Simulation summary

At the r²SCAN + spin-orbit coupling level, inverse Heusler GaCoFe₂ shows a net spin magnetization of 1.58 T. In the lab, GaCoFe2 (L2_1, Fm-3m) shows a saturation moment per atom of 1.27 μB.